DFT results

Task: estimate the optPBE-vdW result for a Zn substitutional on Ru (Zn_Ru) (site 2 of 2) in 9R-barium ruthenium trioxide (R-3m) (1 in 6) (remark: doubtful: it includes the strain energy of another functional's geometry).
Answer: energy of substitution -0.07 eV

Task: estimate the vdW-DF-cx result for neutral Nb on the Ti site (Nb_Ti) in TiTa2NbC4 (P4/mmm) (32-atom cell, from the pure elements) (remark: doubtful: it includes the strain energy of another functional's geometry).
Answer: E_f 0.83 eV

Task: estimate the r²SCAN result for the AuCu4 (110) surface (I4/m) (8.3 Å film) (remark: doubtful).
Answer: density of electronic states g(E) within roughly 0.2 eV on either side of the Fermi level 0.332 states/eV per atom

Q: What does HSE06 give for a neutral H interstitial in Ca5Se4Te (I4/m) (30-atom cell) (remark: doubtful)?
A: The theoretical widest band gap in the vicinity of the Fermi level is 1.433 eV.

Q: What does TM give for a free-standing 2D crystal of ScCl (scandium(I) chloride) (R-3m) (3 layers)?
A: The density of electronic states g(E) within roughly 0.2 eV on either side of the Fermi level is 1.733 states/eV per atom.

Q: What does PBEsol give for the Mg4ScRh5 (110) surface (P4/mmm) (8.8 Å film)?
A: The WF is 4.24 eV.

Q: What does PBEsol give for SrAu2ZnGa (I-4m2)?
A: The E_form is -0.55 eV per atom.

Task: estimate the HSE06 result for the VNi (101) surface (P4/nmm) (10.3 Å film).
Answer: theoretical energy band gap 0.00 eV

Task: estimate the HSE06 result for a neutral missing Se atom (v_Se) (site 1 of 2) in Cd5ZnSe2Te4 (P3m1) (48-atom cell).
Answer: theoretical widest band gap in the vicinity of the Fermi level 1.225 eV and theoretical energy separation between the highest filled and lowest empty states 1.225 eV

Q: What does r2SCAN+D3(BJ) give for AgAuB2O4 (C2)?
A: The hole effective mass m_h* harmonically averaged over directions is 1.821 m_e.

Q: What does r²SCAN give for the URu2Si2 (100) surface (I4/mmm) (6.2 Å film) (remark: not the ground state)?
A: The theoretical energy band gap is 0.00 eV.
Experimentally, bulk URu2Si2 (I4/mmm) has a band gap of 0 eV (a metal, no gap).

Q: What does PBEsol give for BaIn6Al2 (P4/mmm)?
A: The volume per atom is 25.8 Å3/atom.

Task: estimate the PET-OMat-S (machine-learned potential) result for InAl3As2Sb2 (Cm).
Answer: bulk modulus B 52 GPa

Task: estimate the rev-vdW-DF2 result for a Cl substitutional on N (Cl_N) (site 1 of 2) in Hf4CN2 (I-4m2) (1 in 10).
Answer: density of electronic states g(E) within roughly 0.4 eV on either side of the Fermi level 0.469 states/eV per atom

Task: estimate the r²SCAN result for an Ag substitutional on Cd (Ag_Cd) in H2CdO2 (Cm) (1 in 6) (remark: doubtful: the result may have an error that comes from the set-up or the analysis).
Answer: average distance from the impurity site to the 6 nearest atoms 2.323 angstrom

Q: What does PBEsol give for SrPdNiZn (R3m)?
A: The density of electronic states g(E) within roughly 0.2 eV on either side of the Fermi level is 0.443 states/eV per atom, the Fermi velocity averaged over the Fermi surface is 5.640 10⁵ m/s, the Voigt–Reuss–Hill shear modulus is 29.95 GPa, the E_VRH is 77.21 GPa, the elastic constant C11 is 145.8 GPa and the elastic constant C12 is 47.98 GPa.

Task: estimate the HSE06 result for a neutral native N interstitial (N_i) in Ta2CN (P-6m2) (32-atom cell).
Answer: density of electronic states g(E) within roughly 0.4 eV on either side of the Fermi level 0.237 states/eV per atom

Q: What does r²SCAN give for the Sr2IrZn (11-20) surface (R3m) (19.5 Å film)?
A: The theoretical energy band gap is 0.00 eV.

Task: estimate the LDA result for the arsenopyrite-type FeAsTe (010) surface (12.1 Å film).
Answer: valence band maximum below the vacuum level 5.08 eV

Task: estimate the PBEsol result for NbRh3In2 (P4/mmm).
Answer: bulk modulus B 193 GPa

Q: What does HSE06 give for a neutral Sb vacancy (site 5 of 6) in In7AsSb6 (R3m) (42-atom cell)?
A: The density of electronic states g(E) within roughly 0.4 eV on either side of the Fermi level is 0.089 states/eV per atom.

Task: estimate the DD-r2SCANH result for a Na substitutional on Mg (Na_Mg) (site 1 of 2) in beta-magnesium molybdate (1 in 8).
Answer: theoretical energy separation between the highest filled and lowest empty states 3.552 eV, total spin magnetic moment of the cell 1 Bohr magnetons and highest spin moment of any atom 0.435 Bohr magnetons

Task: estimate the PBEsol result for a neutral Lu vacancy (site 1 of 2) in YLu2ScO6 (R3) (30-atom cell).
Answer: theoretical widest band gap in the vicinity of the Fermi level 4.189 eV and theoretical energy separation between the highest filled and lowest empty states 0.000 eV

Task: estimate the MS-B86bl result for Ir5In2Sn5 (I4mm) (remark: doubtful: the average over energy may be far from the value at the Fermi level itself, and can even change the other way).
Answer: density of electronic states g(E) within roughly 0.4 eV on either side of the Fermi level 0.401 states/eV per atom

Task: estimate the r2SCAN+rVV10 result for CaSeO4 (calcium selenate) (Cmce).
Answer: theoretical widest band gap in the vicinity of the Fermi level 4.539 eV and theoretical energy separation between the highest filled and lowest empty states 4.539 eV

Task: estimate the SevenNet-l3i5+D3(BJ) (machine-learned potential) result for SnHgSe2 (R3m).
Answer: volume per atom 30.1 Å3/atom

Task: estimate the r²SCAN result for Ba substituting for La in LaGa2Al2 (I4/mmm) (1 in 9).
Answer: energy of substitution 0.82 eV

Task: estimate the LDA result for TaNbRu4Rh2 (Pmm2).
Answer: density of electronic states g(E) within roughly 0.4 eV on either side of the Fermi level 0.957 states/eV per atom

Q: What does LDA give for a film with its surfaces parallel to the (100) planes of Sc6CN2 (about 14 Å thick (on the ordered crystal's own axes), with Ga for the outermost Sc)?
A: The WF is 4.50 eV.

Q: What does r²SCAN give for NbNi4Al5 (P4/mmm)?
A: The a is 2.855 angstrom, the c-axis lattice parameter is 15.58 angstrom, the mass per unit volume is 6.051 g/cm3, the ⟨d_NN⟩ is 2.512 angstrom and the shortest interatomic contact is 2.468 angstrom.

Q: What does r2SCAN+SOC give for the Sr2AgGa (010) surface (Amm2) (9.1 Å film) (remark: doubtful: it includes the strain energy of another functional's geometry)?
A: The surface energy per unit area is 0.63 J m-2.

Task: estimate the r2SCAN+D3(BJ)+SOC result for an Ir substitutional on Nb (Ir_Nb) in 2H-niobium disulphide (1 in 8) (remark: doubtful: the cells may differ in a second way, such as a distortion that only some of them made, so their differences needn't come from the stated change).
Answer: density of electronic states g(E) within roughly 0.4 eV on either side of the Fermi level 0.364 states/eV per atom